DFT results

Q: What does r2SCAN ΔSCF on r2SCAN+rVV10 geometries give for a surface Mg atom (bonded to 5 O, and to O of the adsorbate; 0.1 Å above the adsorbate-free surface's top heavy atom) beside intact adsorbed EtOH on clean (100)-oriented MgO surface (coverage 0.71 per nm²) (remark: its calibration, in a metal, may not carry over)?
A: The Mg 2p3/2 binding energy (referenced to the vacuum level of the adsorbate-free surface, calibrated to one measured line) is 53.69 eV.

Task: estimate the RPBE ΔSCF on r2SCAN+rVV10 geometries result for a Mg atom (bonded to 10 C) of gaseous bis(cyclopentadienyl)magnesium (MgCp2) (isolated molecule) (remark: its lab check passed, but lacked some of these elements; its calibration, in a metal, may not carry over).
Answer: Mg 2p3/2 photoelectron peak position on a vacuum-referenced binding-energy scale calibrated with one experimental line 56.52 eV